{"formula": "bare Ge(100) slab with p(2×2) dimer buckling", "case": "surface Ge atom (bonded to 3 Ge, and to Hf of the adsorbate; 0.4 Å below the adsorbate-free surface's top heavy atom) beside the adsorbed product of the step Hf(NMe2)3* → Hf(NMe2)2* + NMe2* (earlier: Hf(NMe2)4 dissociates at its bond to NMe2), at a coverage of 0.78/nm²", "xc": "HSE06 ΔSCF on r2SCAN+rVV10 geometries", "remark": "its lab check passed, but had no case like this; a 3p hole stands in for the 3d one; the product may have lower forms", "Ge 3d5/2 binding energy (referenced to the vacuum level of the adsorbate-free surface, calibrated to one measured line) [eV]": 33.60, "Ge 3d5/2 CLS relative to the substrate component [eV]": -0.22}